Relaxed structures from a DFT study of these cases:
- C on O's site with added H near the interface of amorphous HfO2 on amorphous InGaZn4O7
- C on O's site near the interface of amorphous HfO2 on amorphous InGaZn4O7

They can include metastable forms and reference structures, such as a clean host or a free molecule. Learned potentials proposed many of the starting structures, and made any amorphous part.

A periodic cell (CGa11Hf40In11O156Zn44, charge +4), relaxed in r2SCAN:
263
Lattice="11 0 0 0 11 0 0 0 26.5684" pbc="T T T"
O 4.434 8.625 0.109
O 2.993 6.48 0.638
O 0.01 7.168 0.557
In 1.442 2.577 0.894
O 6.8 8.965 0.943
O 9.738 9.516 0.872
Zn 7.367 7.103 1.121
O 1.944 10.04 1.1
Zn 0.084 10.858 1.147
O 6.185 5.562 1.311
Zn 2.923 8.384 1.431
Zn 5.903 1.813 1.475
O 1.284 4.531 1.495
In 7.993 10.509 1.641
O 5.225 10.977 1.556
Zn 4.427 5.991 1.985
Zn 3.365 0.099 2.126
O 10.838 1.594 2.085
Zn 10.157 7.893 2.191
O 7.781 1.448 2.319
O 2.597 1.845 2.488
Zn 5.557 9.112 2.538
O 5.347 3.279 2.567
O 8.882 4.134 2.672
Zn 6.905 4.37 2.699
Ga 9.264 2.374 2.82
O 8.414 7.259 2.8
O 4.212 7.809 2.86
Zn 1.444 5.194 3.259
O 3.429 5.423 3.61
O 7.028 9.952 3.616
O 0.073 6.512 3.665
Zn 0.959 1.839 3.768
In 3.701 3.216 3.752
O 10.236 9.187 3.913
O 3.923 10.57 3.989
In 9.025 5.697 4.134
Zn 5.729 0.213 4.394
O 1.69 3.527 4.452
O 2.144 8.358 4.534
Zn 8.184 8.669 4.47
O 9.902 1.872 4.551
O 7.075 4.861 4.624
Ga 3.571 7.048 4.598
Zn 10.079 10.94 4.739
Ga 0.364 7.956 4.785
O 4.987 2.041 5.034
O 1.219 0.289 5.113
Ga 2.687 10.024 5.174
Zn 6.331 3.342 5.448
O 8.243 7.181 5.69
O 5.01 7.378 5.698
Zn 1.009 4.658 5.937
O 10.018 4.941 5.883
Zn 9.508 3.052 6.13
Zn 6.488 6.132 6.064
O 8.838 10.381 6.129
O 2.331 6.089 6.235
O 5.933 10.834 6.409
O 0.053 7.928 6.596
Ga 1.123 1.315 6.678
Zn 5.306 8.968 6.735
Zn 4.611 1.314 6.778
O 7.711 2.392 6.76
O 0.395 2.956 6.947
O 5.338 4.489 6.855
O 3.201 9.456 6.897
Ga 7.622 0.477 6.953
In 9.44 6.531 7.327
O 2.799 1.097 7.433
Zn 3.676 5.263 7.391
Zn 10.122 9.53 7.358
Zn 1.95 7.645 7.544
O 0.086 0.219 7.758
O 7.621 5.481 7.985
In 6.578 3.606 8.375
O 6.293 8.327 8.351
O 5.162 2.017 8.545
Ga 2.578 10.42 8.486
Zn 0.587 3.868 8.723
O 7.62 0.233 8.78
O 2.56 4.095 8.789
O 10.671 5.581 8.771
O 3.472 6.871 8.785
O 9.349 8.38 8.791
O 1.446 9.006 8.945
Zn 3.226 2.308 9.18
Zn 4.56 8.346 9.423
Zn 5.69 0.469 9.547
Ga 0.158 0.895 9.476
In 6.663 6.416 9.564
O 4.13 10.236 9.607
O 10.605 2.576 9.819
In 7.639 9.308 9.775
O 1.956 0.73 9.864
O 5.293 4.837 9.998
In 3.237 5.464 10.327
In 10.847 8.938 10.307
O 7.322 3.044 10.407
Zn 8.207 1.291 10.506
Ga 10.158 5.883 10.476
O 10.013 10.89 10.484
O 5.955 7.916 10.843
O 8.309 6.091 10.911
O 6.771 0.012 11.137
O 3.876 2.074 11.115
Zn 5.475 3.237 11.195
O 0.271 7.15 11.244
In 3.275 10.989 11.541
O 8.711 8.922 11.586
Zn 8.259 4.218 11.678
O 10.24 4.506 11.735
Zn 10.631 2.599 11.758
O 2.06 4.636 11.832
O 1.545 9.809 12.042
O 3.565 6.782 12.072
Zn 2.378 2.774 12.174
Zn 1.943 7.936 12.184
Zn 9.364 10.597 12.37
O 9.003 1.562 12.491
Ga 5.059 7.744 12.499
O 4.598 9.555 12.515
Zn 8.224 7.334 12.554
Zn 6.467 10.194 12.778
O 0.861 1.767 12.989
O 5.227 3.795 13.061
Zn 0.169 5.566 13.093
O 6.44 6.927 13.44
Zn 2.861 5.374 13.512
O 8.104 4.043 13.641
O 3.796 0.799 13.66
O 1.421 6.992 13.798
Zn 0.977 10.792 13.77
O 9.516 6.686 13.89
Zn 6.379 4.998 13.996
O 10.069 9.935 14.046
Ga 8.691 2.377 14.139
O 2.63 3.358 14.135
Hf 4.463 2.585 14.416
Zn 10.797 8.103 14.417
O 7.107 9.472 14.391
Zn 3.853 9.992 14.353
O 10.766 4.286 14.639
O 4.438 8.136 14.795
O 7.508 1.013 14.965
C 6.274 1.349 15.023
Hf 0.903 2.629 15.004
O 2.011 9.504 14.963
Hf 9.181 5.304 15.402
O 3.095 5.685 15.446
O 9.841 1.839 15.489
O 1.254 0.776 15.567
O 7.149 5.799 15.639
Hf 2.528 7.607 15.637
Hf 6.384 7.756 15.559
Hf 8.718 10.08 15.632
O 5.531 0.828 15.962
O 4.954 3.733 16.009
O 0.596 7.516 16.185
O 8.436 8.194 16.179
O 8.223 3.692 16.313
O 10.395 9.755 16.647
O 1.809 3.285 16.738
O 5.853 9.145 16.995
Hf 1.397 10.366 17.006
Hf 3.364 4.597 17.125
O 5.356 6.588 17.104
O 9.704 5.898 17.224
O 2.893 8.837 17.301
Hf 9.016 2.165 17.461
Hf 6.636 4.69 17.467
O 7.987 0.151 17.566
Hf 10.255 7.847 17.606
Hf 5.976 10.975 17.795
O 2.336 0.77 18.056
O 10.633 0.862 18.11
O 2.951 6.269 18.249
O 10.333 3.43 18.303
Hf 4.434 7.885 18.325
Hf 1.129 2.257 18.528
O 7.389 2.867 18.457
O 4.915 4.221 18.493
O 7.65 5.78 18.803
O 0.443 9.314 18.795
O 8.79 8.678 18.865
O 4.894 9.856 19.081
O 5.368 1.442 19.246
O 2.389 3.866 19.161
O 0.223 6.678 19.189
Hf 9.573 5.146 19.273
Hf 9.669 10.487 19.468
O 5.703 7.438 19.883
Hf 1.851 5.703 20.07
O 9.023 1.254 20.216
Hf 4.213 3.325 20.154
Hf 7.733 7.756 20.327
O 0.801 2.022 20.524
Hf 7.238 2.189 20.481
O 2.904 7.604 20.49
O 2.522 10.508 20.496
Hf 4.498 0.032 20.623
O 8.679 3.781 20.57
Hf 1.324 8.934 20.595
O 0.034 4.665 20.768
O 9.05 6.456 20.942
O 10.947 10.47 21.03
O 5.911 3.582 21.143
O 3.564 4.984 21.192
O 8.509 9.586 21.186
O 3.514 1.735 21.275
O 6.393 0.489 21.355
Hf 10.155 2.772 21.51
Hf 4.793 7.469 21.74
Hf 1.711 0.788 21.952
O 10.976 7.997 22.047
O 4.777 9.531 21.965
O 6.814 8.081 22.176
O 1.462 5.995 22.305
Hf 10.268 5.91 22.501
O 7.839 2.509 22.591
O 5.845 5.964 22.645
O 1.727 9.632 22.672
Hf 9.994 9.892 22.836
Hf 6.684 10.098 22.795
O 10.86 1.187 22.879
O 1.832 3.142 22.969
Hf 6.617 4.151 23.026
O 10.376 3.923 23.172
Hf 2.956 4.675 23.157
O 3.593 7.292 23.356
O 8.359 5.522 23.468
Hf 1.553 7.774 23.503
O 8.398 10.947 23.532
O 4.68 3.563 23.661
O 8.892 8.36 23.812
O 2.306 0.857 23.95
Hf 7.196 7.13 24.137
O 5.807 0.59 24.178
Hf 0.57 2.414 24.526
O 10.98 6.728 24.486
O 6.12 8.902 24.525
Hf 7.784 1.514 24.688
O 0.002 9.635 24.664
Hf 4.1 1.944 24.876
Zn 9.231 4.151 24.906
O 2.494 5.668 24.861
O 7.277 3.595 24.959
O 9.589 2.095 25.082
O 5.682 6.118 25.24
O 2.231 8.42 25.289
Hf 1.958 10.437 25.439
Hf 3.972 7.139 25.468
O 2.454 2.892 25.628
O 0.061 4.095 25.731
Hf 9.911 8.156 25.665
O 3.81 0.123 25.852
O 8.259 7.048 25.931
Hf 5.643 10.178 26.101
O 0.775 0.946 26.153
O 7.375 0.354 26.306
O 5.238 2.593 26.343
Zn 5.985 4.414 26.276
Hf 1.13 5.673 26.415

A periodic cell (CGa11Hf40In11O156Zn44, charge +3, net moment 1 μB), relaxed in r2SCAN:
263
Lattice="11 0 0 0 11 0 0 0 26.5684" pbc="T T T"
O 4.458 8.678 0.061
O 2.992 6.52 0.637
O 10.997 7.193 0.649
In 1.54 2.657 0.789
O 6.814 8.997 0.902
O 9.752 9.557 0.969
O 1.941 10.072 1.03
Zn 0.116 10.923 1.029
Zn 7.366 7.14 1.149
O 6.197 5.589 1.308
Zn 2.912 8.438 1.384
O 5.304 0.041 1.492
Zn 5.894 1.895 1.503
O 1.346 4.568 1.464
In 7.99 10.559 1.618
Zn 3.396 0.143 1.963
O 10.867 1.676 1.97
Zn 4.417 5.96 1.959
O 7.791 1.523 2.219
Zn 10.149 7.965 2.276
O 2.644 1.895 2.39
Zn 5.579 9.177 2.499
O 5.32 3.363 2.577
Ga 9.289 2.418 2.746
O 8.872 4.177 2.668
Zn 6.902 4.407 2.726
O 8.392 7.296 2.828
O 4.261 7.834 2.766
Zn 1.432 5.195 3.262
O 3.413 5.468 3.616
O 7.05 9.996 3.586
Zn 0.974 1.846 3.65
O 0.061 6.479 3.691
In 3.689 3.241 3.765
O 3.944 10.553 3.832
O 10.293 9.15 3.953
In 8.988 5.727 4.153
Zn 5.716 0.234 4.353
O 1.673 3.516 4.425
O 9.908 1.858 4.47
Ga 3.68 7.134 4.469
O 2.178 8.32 4.492
Zn 8.179 8.72 4.535
O 7.039 4.869 4.652
Zn 10.12 10.934 4.678
Ga 0.408 7.9 4.816
O 1.254 0.306 4.998
O 4.978 2.044 5.002
Ga 2.713 10.033 5.042
Zn 6.317 3.345 5.497
O 8.206 7.184 5.716
O 5.024 7.377 5.668
Zn 0.935 4.615 5.944
O 9.953 4.905 5.872
O 8.835 10.331 6.028
Zn 9.473 3.016 6.077
Zn 6.462 6.114 6.129
O 2.202 5.973 6.428
O 5.94 10.829 6.351
Ga 1.127 1.312 6.576
O 0.023 7.866 6.6
Zn 4.611 1.302 6.744
O 7.698 2.368 6.724
Zn 5.315 8.966 6.728
O 3.292 9.533 6.741
Ga 7.639 0.456 6.857
O 0.353 2.914 6.929
O 5.294 4.457 6.922
In 9.391 6.485 7.341
Zn 10.095 9.484 7.305
O 2.788 1.126 7.352
Zn 3.621 5.195 7.474
O 0.08 0.181 7.628
Zn 1.807 7.449 7.683
O 7.566 5.454 8.033
O 6.297 8.276 8.339
Ga 2.59 10.384 8.283
O 5.148 1.968 8.532
In 6.537 3.575 8.455
O 7.685 0.174 8.668
Zn 0.569 3.787 8.718
O 10.632 5.482 8.732
O 9.372 8.335 8.761
O 3.449 6.788 8.901
O 1.471 8.999 8.853
O 2.525 4.029 8.966
Zn 3.261 2.257 9.217
Zn 5.773 0.373 9.389
Ga 0.116 0.839 9.351
Zn 4.58 8.275 9.386
O 4.147 10.188 9.435
O 1.927 0.706 9.722
In 6.655 6.361 9.666
O 10.539 2.494 9.813
In 7.692 9.241 9.766
O 5.299 4.762 10.167
Zn 8.34 1.294 10.338
In 10.88 8.892 10.294
O 10 10.85 10.4
O 7.31 2.979 10.485
In 3.247 5.396 10.47
Ga 10.234 5.803 10.467
O 8.386 6.023 10.923
O 5.983 7.959 10.868
O 0.479 7.03 11.02
O 6.934 10.938 10.987
O 3.936 1.883 11.173
In 3.103 10.789 11.238
Zn 5.486 3.207 11.45
O 8.89 8.822 11.561
Zn 8.38 4.147 11.652
O 10.39 4.434 11.739
Zn 10.735 2.494 11.769
O 1.427 9.668 11.872
Zn 2.018 7.812 12.038
O 2.246 4.525 12.166
O 3.699 6.756 12.194
Zn 9.278 10.551 12.339
O 9.081 1.52 12.44
Zn 2.603 2.618 12.352
Zn 5.903 0.024 12.46
Zn 8.315 7.275 12.541
O 4.439 9.675 12.457
Ga 5.115 7.903 12.559
O 0.969 1.685 13.052
Zn 0.49 5.373 13.086
O 5.154 3.845 13.353
O 6.556 7.061 13.466
O 8.19 4.068 13.622
Zn 3.514 5.082 13.601
Zn 0.976 10.74 13.628
O 4.89 0.945 13.682
O 1.341 7.079 13.679
O 9.555 6.58 13.886
Ga 8.439 2.285 14.008
Zn 6.495 5.053 13.96
O 10.173 9.943 14.035
Zn 10.699 8.054 14.34
O 2.854 2.931 14.364
Zn 4.078 10.256 14.533
O 4.599 8.251 14.635
O 7.205 10.844 14.589
O 10.867 4.186 14.7
C 7.071 1.105 14.807
O 2.191 9.75 14.79
Hf 4.572 2.3 15.077
Hf 1.039 2.602 15.094
Hf 2.568 7.693 15.231
Hf 9.28 5.261 15.405
O 3.115 5.737 15.439
O 9.409 1.508 15.493
Hf 6.388 7.696 15.598
O 8.209 8.557 15.64
O 7.231 5.822 15.662
O 0.999 0.81 15.787
Hf 9.074 10.313 15.753
O 6.528 1.487 15.912
O 0.718 7.638 16.062
O 5.025 3.883 16.208
O 4.227 0.575 16.259
O 8.258 3.759 16.342
O 1.901 3.332 16.836
O 10.535 9.74 16.886
O 3.015 8.734 16.973
O 5.877 9.088 17.01
Hf 1.632 10.331 17.017
O 5.32 6.546 17.06
O 9.785 6.013 17.196
Hf 3.355 4.777 17.258
Hf 6.62 4.694 17.446
Hf 5.704 0.044 17.543
Hf 8.884 2.172 17.463
O 7.951 0.142 17.631
Hf 10.665 7.783 17.744
Hf 4.408 7.928 18.21
O 2.192 0.737 18.266
O 10.411 0.956 18.252
O 10.278 3.497 18.251
O 7.314 2.946 18.467
O 2.974 6.358 18.491
Hf 1.002 2.271 18.586
O 4.888 4.324 18.599
O 1.014 9.108 18.719
O 7.635 5.881 18.779
O 9.037 8.482 18.804
O 4.587 9.924 18.892
O 5.423 1.375 19.162
O 2.305 3.923 19.293
Hf 9.535 5.165 19.287
O 0.256 6.6 19.306
Hf 9.278 10.513 19.389
O 5.567 7.436 19.844
Hf 7.628 7.691 20.13
Hf 4.159 3.48 20.243
Hf 1.784 5.676 20.313
O 8.871 1.241 20.381
Hf 7.111 2.18 20.435
Hf 4.416 0.061 20.511
O 8.603 3.799 20.531
O 7.705 9.749 20.54
O 0.625 2.005 20.55
Hf 1.213 8.991 20.674
O 2.433 10.532 20.771
O 10.917 4.67 20.855
O 2.672 7.565 20.931
O 8.997 6.502 20.958
O 10.539 10.162 20.956
O 3.464 1.808 21.123
O 5.913 3.628 21.173
O 3.561 5.014 21.396
O 6.104 0.701 21.499
Hf 9.977 2.756 21.562
Hf 4.765 7.405 21.742
O 4.793 9.483 21.784
Hf 1.727 0.995 22.008
O 0.027 7.877 22.129
O 6.893 8.026 22.112
O 1.409 5.787 22.472
Hf 10.183 5.926 22.538
Hf 6.653 10.066 22.549
O 7.882 2.54 22.595
O 5.864 5.973 22.683
O 1.698 3.024 22.823
O 10.856 1.121 22.945
Hf 6.616 4.16 23.048
O 1.403 9.711 22.975
Hf 10.168 9.881 23.053
O 10.296 3.897 23.238
O 8.39 10.901 23.3
Hf 2.864 4.474 23.358
O 3.7 7.452 23.444
O 8.344 5.529 23.524
Hf 1.64 7.628 23.494
O 4.685 3.527 23.634
O 8.991 8.354 23.816
O 2.558 0.854 23.865
Hf 7.203 7.19 24.118
O 5.806 0.679 24.238
O 6.179 8.987 24.409
Hf 0.471 2.494 24.523
Hf 7.826 1.438 24.574
O 0.016 6.774 24.588
O 2.478 5.787 24.841
Hf 4.195 1.894 24.881
O 7.246 3.53 24.97
Zn 9.163 4.156 24.989
O 10.839 9.847 24.979
O 9.57 2.083 25.147
O 5.711 6.151 25.246
O 2.453 3.11 25.317
O 2.178 8.422 25.291
Hf 1.962 10.441 25.262
Hf 4.007 7.171 25.49
O 0.022 4.154 25.761
Hf 9.912 8.178 25.768
O 3.801 0.135 25.893
O 8.244 7.1 25.94
Hf 5.687 10.21 26.049
O 0.921 1.062 26.066
O 7.473 0.29 26.2
Zn 5.998 4.434 26.29
O 5.131 2.683 26.422
Hf 1.115 5.758 26.422

A periodic cell (CGa11Hf40In11O156Zn44, charge +4), relaxed in r2SCAN:
263
Lattice="11 0 0 0 11 0 0 0 26.5684" pbc="T T T"
O 4.468 8.685 0.064
O 2.997 6.53 0.639
O 0.002 7.2 0.661
In 1.544 2.667 0.786
O 6.825 9.002 0.901
O 9.757 9.564 0.982
O 1.945 10.084 1.037
Zn 0.12 10.931 1.021
Zn 7.37 7.143 1.149
O 6.2 5.592 1.317
Zn 2.911 8.447 1.368
O 5.312 0.047 1.497
Zn 5.901 1.903 1.499
O 1.356 4.574 1.472
In 7.994 10.57 1.614
Zn 3.402 0.152 1.956
O 10.872 1.681 1.976
Zn 4.418 5.97 1.954
O 7.796 1.53 2.227
Zn 10.153 7.976 2.28
O 2.648 1.904 2.392
Zn 5.585 9.19 2.483
O 5.337 3.356 2.602
Ga 9.296 2.423 2.746
O 8.879 4.182 2.677
Zn 6.911 4.413 2.726
O 8.397 7.3 2.838
O 4.267 7.849 2.762
Zn 1.442 5.204 3.266
Zn 0.982 1.85 3.649
O 3.421 5.482 3.627
O 7.053 10.001 3.593
O 0.068 6.479 3.712
In 3.69 3.246 3.761
O 3.942 10.565 3.836
O 10.291 9.152 3.972
In 8.996 5.73 4.156
Zn 5.716 0.237 4.352
O 1.68 3.518 4.436
O 9.906 1.863 4.477
Ga 3.697 7.16 4.451
O 2.183 8.325 4.518
Zn 8.177 8.712 4.519
O 7.046 4.871 4.66
Zn 10.113 10.941 4.678
Ga 0.412 7.904 4.831
O 1.256 0.316 5.006
O 4.971 2.047 5.016
Ga 2.715 10.044 5.045
Zn 6.306 3.35 5.486
O 8.2 7.191 5.726
O 5.016 7.385 5.682
Zn 0.922 4.607 5.946
O 9.943 4.905 5.884
O 8.842 10.36 6.049
Zn 9.462 3.017 6.074
Zn 6.459 6.123 6.116
O 5.943 10.836 6.358
O 2.17 5.956 6.477
Ga 1.127 1.316 6.582
O 0.015 7.871 6.613
Zn 4.602 1.292 6.749
O 7.688 2.38 6.742
Zn 5.317 8.977 6.732
O 3.303 9.57 6.748
Ga 7.634 0.467 6.875
O 0.338 2.908 6.939
O 5.297 4.47 6.923
In 9.387 6.489 7.344
Zn 10.085 9.488 7.307
O 2.784 1.149 7.374
Zn 3.624 5.202 7.47
O 0.119 0.159 7.648
Zn 1.782 7.43 7.713
O 7.566 5.454 8.051
O 6.299 8.286 8.348
Ga 2.576 10.389 8.291
O 5.151 1.974 8.532
In 6.532 3.581 8.451
O 7.678 0.184 8.686
Zn 0.57 3.797 8.719
O 10.633 5.494 8.735
O 9.365 8.342 8.769
O 3.467 6.788 8.908
O 1.487 8.985 8.875
O 2.525 4.031 8.976
Zn 3.256 2.257 9.212
Zn 5.764 0.389 9.41
Ga 0.119 0.841 9.361
Zn 4.578 8.286 9.392
O 4.147 10.196 9.439
O 1.927 0.699 9.739
In 6.654 6.369 9.669
O 10.551 2.498 9.813
In 7.689 9.252 9.777
O 5.305 4.763 10.156
In 10.879 8.9 10.299
Zn 8.332 1.29 10.367
O 9.996 10.848 10.399
O 7.309 2.983 10.475
In 3.251 5.397 10.471
Ga 10.23 5.814 10.469
O 8.383 6.026 10.922
O 5.985 7.954 10.868
O 0.472 7.042 11.023
O 6.912 10.944 11
O 3.941 1.878 11.158
In 3.111 10.791 11.246
Zn 5.491 3.207 11.443
Zn 8.383 4.149 11.647
O 8.876 8.825 11.561
O 10.393 4.44 11.73
Zn 10.749 2.502 11.77
O 1.435 9.681 11.877
Zn 2.016 7.827 12.049
O 2.253 4.516 12.148
O 3.689 6.755 12.168
Zn 9.284 10.552 12.348
O 9.088 1.528 12.424
Zn 2.622 2.614 12.354
O 4.434 9.655 12.441
Zn 5.914 10.986 12.507
Zn 8.31 7.276 12.551
Ga 5.107 7.886 12.561
O 0.988 1.684 13.034
Zn 0.476 5.378 13.089
O 5.152 3.837 13.324
O 6.547 7.04 13.459
O 8.187 4.065 13.606
Zn 3.505 5.063 13.6
O 4.818 0.922 13.664
O 1.343 7.069 13.673
Zn 0.967 10.752 13.663
O 9.558 6.574 13.88
Ga 8.454 2.289 14.006
Zn 6.488 5.029 13.971
O 10.167 9.935 14.021
Zn 10.7 8.051 14.345
O 2.858 2.947 14.357
Zn 4.06 10.231 14.54
O 7.205 10.834 14.496
O 4.591 8.236 14.623
O 10.86 4.175 14.685
C 7.075 1.09 14.759
O 2.18 9.714 14.785
Hf 4.556 2.266 15.089
Hf 1.048 2.609 15.096
Hf 2.551 7.671 15.247
Hf 9.281 5.259 15.41
O 3.126 5.72 15.426
O 9.413 1.492 15.479
Hf 6.375 7.678 15.593
O 8.188 8.553 15.618
O 1.026 0.797 15.743
O 7.232 5.808 15.658
Hf 9.062 10.301 15.753
O 6.524 1.436 15.867
O 0.704 7.556 16.057
O 5.038 3.86 16.192
O 4.217 0.561 16.267
O 8.265 3.736 16.321
O 1.906 3.325 16.832
O 10.559 9.705 16.817
O 2.991 8.728 16.985
O 5.866 9.071 17
Hf 1.632 10.342 17.024
O 5.308 6.528 17.054
O 9.769 6.001 17.206
Hf 3.365 4.771 17.254
Hf 6.624 4.676 17.444
Hf 5.709 0.027 17.543
Hf 8.896 2.159 17.458
O 7.96 0.126 17.602
Hf 10.664 7.774 17.741
O 10.433 0.93 18.224
Hf 4.405 7.918 18.211
O 2.2 0.751 18.261
O 10.28 3.484 18.251
O 7.321 2.934 18.453
O 2.973 6.349 18.479
Hf 1.006 2.275 18.599
O 4.889 4.301 18.589
O 0.969 9.141 18.723
O 7.627 5.869 18.777
O 9.031 8.483 18.783
O 4.586 9.913 18.888
O 5.45 1.349 19.152
O 2.305 3.926 19.294
Hf 9.53 5.161 19.289
O 0.26 6.604 19.304
Hf 9.295 10.505 19.396
O 5.567 7.43 19.839
Hf 7.627 7.691 20.122
O 8.877 1.246 20.35
Hf 4.157 3.493 20.253
Hf 1.782 5.68 20.313
Hf 7.111 2.173 20.428
Hf 4.421 0.056 20.506
O 8.602 3.796 20.526
O 7.711 9.749 20.533
O 0.621 2.002 20.555
Hf 1.214 8.996 20.678
O 2.434 10.537 20.769
O 10.916 4.672 20.855
O 9.002 6.505 20.949
O 2.676 7.57 20.91
O 10.536 10.165 20.969
O 3.47 1.81 21.109
O 5.92 3.627 21.165
O 3.567 5.03 21.396
O 6.106 0.701 21.502
Hf 9.973 2.759 21.566
Hf 4.767 7.402 21.74
O 4.797 9.481 21.778
Hf 1.735 1.001 22.012
O 0.03 7.881 22.135
O 6.898 8.024 22.107
O 1.411 5.795 22.472
Hf 10.186 5.931 22.533
Hf 6.659 10.063 22.545
O 7.894 2.537 22.588
O 5.867 5.974 22.689
O 1.708 3.03 22.822
O 10.864 1.125 22.95
Hf 6.621 4.161 23.04
O 1.407 9.717 22.978
Hf 10.172 9.886 23.063
O 10.302 3.902 23.24
O 8.392 10.904 23.298
Hf 2.868 4.483 23.363
O 3.697 7.451 23.439
O 8.349 5.534 23.518
Hf 1.638 7.632 23.503
O 4.688 3.533 23.631
O 8.993 8.36 23.824
O 2.574 0.859 23.864
Hf 7.208 7.192 24.119
O 5.809 0.687 24.247
O 6.18 8.99 24.406
Hf 0.473 2.504 24.522
Hf 7.832 1.442 24.571
O 0.02 6.781 24.6
O 2.479 5.795 24.847
Hf 4.202 1.903 24.885
O 7.247 3.534 24.963
Zn 9.165 4.163 24.99
O 10.846 9.85 24.988
O 9.573 2.091 25.149
O 2.455 3.12 25.316
O 5.716 6.161 25.253
O 2.189 8.434 25.294
Hf 1.969 10.451 25.26
Hf 4.012 7.181 25.487
O 0.025 4.16 25.769
Hf 9.914 8.181 25.775
O 3.805 0.147 25.903
O 8.25 7.096 25.944
Hf 5.692 10.218 26.043
O 0.927 1.071 26.067
O 7.478 0.297 26.201
Zn 6.002 4.444 26.284
O 5.131 2.699 26.431
Hf 1.117 5.764 26.427
